With r2SCAN meta-GGA, we obtain for an ordered alloy with Si on 1 of 8 Ga sites in GaAs [F-43m] (neutral Ga7SiAs8 cell of symmetry F-43m) (remark: good to about 1 Å³) a volume change per Si atom relative to the pure host of 1.7 Å3.